TiC (R-3m), neutral native C interstitial (C_{i}), +3% biaxial strain in the (111) plane, 32-atom supercell | DFT-PBEsol | density of states within about 0.4 eV of the Fermi level 0.199 states/eV per atom